Simulation summary

RbLiLa2O4 (Cmcm) by r2SCAN meta-GGA -> rubidium electric field gradient (Vzz) 3.77 ×10²¹ V/m², Rb-site field-gradient asymmetry parameter 0.68, magnitude of e²qQ/h at the Rb site 12.2 MHz, highest pure quadrupole resonance frequency of rubidium 6.53 MHz, lithium electric field gradient (Vzz) 0.145 ×10²¹ V/m², Li-site field-gradient asymmetry parameter 0.81
C10H18N2S2 (C2/c) by r2SCAN+rVV10 -> nitrogen electric field gradient (Vzz) -6.57 ×10²¹ V/m², N-site field-gradient asymmetry parameter 0.08, magnitude of e²qQ/h at the N site 3.25 MHz, highest pure quadrupole resonance frequency of nitrogen 2.50 MHz, sulfur electric field gradient (Vzz) -20.2 ×10²¹ V/m², S-site field-gradient asymmetry parameter 0.87
Na2PbCuF6 (P21/c) by r2SCAN+U -> sodium electric field gradient (Vzz) 1.19 ×10²¹ V/m², Na-site field-gradient asymmetry parameter 0.85, magnitude of e²qQ/h at the Na site 3.00 MHz, highest pure quadrupole resonance frequency of sodium 1.67 MHz, lead electric field gradient (Vzz) -13.4 ×10²¹ V/m², Pb-site field-gradient asymmetry parameter 0.92
MgPd2Sb (P63/mmc) by r2SCAN meta-GGA -> magnesium electric field gradient (Vzz) 2.78 ×10²¹ V/m², Mg-site field-gradient asymmetry parameter 0.00, magnitude of e²qQ/h at the Mg site 13.4 MHz, highest pure quadrupole resonance frequency of magnesium 4.02 MHz, palladium electric field gradient (Vzz) -2.84 ×10²¹ V/m², Pd-site field-gradient asymmetry parameter 0.00
TiNbSnN (P-6m2) by r2SCAN meta-GGA -> titanium electric field gradient (Vzz) 1.25 ×10²¹ V/m², Ti-site field-gradient asymmetry parameter 0.00, magnitude of e²qQ/h at the Ti site 7.48 MHz, highest pure quadrupole resonance frequency of titanium 1.60 MHz, niobium electric field gradient (Vzz) 1.61 ×10²¹ V/m², Nb-site field-gradient asymmetry parameter 0.00
cubic SnP2O7 (Pa-3) by r2SCAN meta-GGA -> tin electric field gradient (Vzz) -1.33 ×10²¹ V/m², Sn-site field-gradient asymmetry parameter 0.00, phosphorus electric field gradient (Vzz) 5.01 ×10²¹ V/m², P-site field-gradient asymmetry parameter 0.00
Rh2SnSb (Pmc21) by r2SCAN meta-GGA -> tin electric field gradient (Vzz) 9.97 ×10²¹ V/m², Sn-site field-gradient asymmetry parameter 0.76, antimony electric field gradient (Vzz) -9.75 ×10²¹ V/m², Sb-site field-gradient asymmetry parameter 0.90, magnitude of e²qQ/h at the Sb site 128 MHz, highest pure quadrupole resonance frequency of antimony 34.4 MHz
BaYAgF6 (P-31c) by r2SCAN meta-GGA -> silver electric field gradient (Vzz) 2.19 ×10²¹ V/m², Ag-site field-gradient asymmetry parameter 0.00, barium electric field gradient (Vzz) -1.23 ×10²¹ V/m², Ba-site field-gradient asymmetry parameter 0.00, magnitude of e²qQ/h at the Ba site 7.02 MHz, highest pure quadrupole resonance frequency of barium 3.51 MHz
Co4RuGa5 (P4/mmm) by r2SCAN meta-GGA -> ruthenium electric field gradient (Vzz) -3.83 ×10²¹ V/m², Ru-site field-gradient asymmetry parameter 0.82, magnitude of e²qQ/h at the Ru site 42.6 MHz, highest pure quadrupole resonance frequency of ruthenium 11.6 MHz
CsNiVBr6 (C2) by r2SCAN+U+rVV10 -> cesium electric field gradient (Vzz) -7.56 ×10²¹ V/m², Cs-site field-gradient asymmetry parameter 0.03, magnitude of e²qQ/h at the Cs site 0.627 MHz, highest pure quadrupole resonance frequency of cesium 0.134 MHz, nickel electric field gradient (Vzz) 0.82 ×10²¹ V/m², Ni-site field-gradient asymmetry parameter 0.29
Sc3ZrNi2 (Pmc21) by r2SCAN meta-GGA -> zirconium electric field gradient (Vzz) 2.78 ×10²¹ V/m², Zr-site field-gradient asymmetry parameter 1, magnitude of e²qQ/h at the Zr site 11.8 MHz, highest pure quadrupole resonance frequency of zirconium 3.14 MHz
IrZnIn (Pmmm) by r2SCAN meta-GGA -> zinc electric field gradient (Vzz) 12.4 ×10²¹ V/m², Zn-site field-gradient asymmetry parameter 0.55, magnitude of e²qQ/h at the Zn site 36.5 MHz, highest pure quadrupole resonance frequency of zinc 10.4 MHz, indium electric field gradient (Vzz) 34.8 ×10²¹ V/m², In-site field-gradient asymmetry parameter 0.50